Calculated properties

| Formula | Symmetry | System | Theory | Result |
|---|---|---|---|---|
| Tl2MnCl6 | Fm-3m, cubic | - | DFT-HSE06 | theoretical band-gap energy 1.5 eV |
| In3AlN4 | Pm | neutral Al vacancy (site 1 of 2), 32-atom cell, from the pure elements | MACE-MPA-0 (machine-learned potential) | ΔEf 8.0 eV |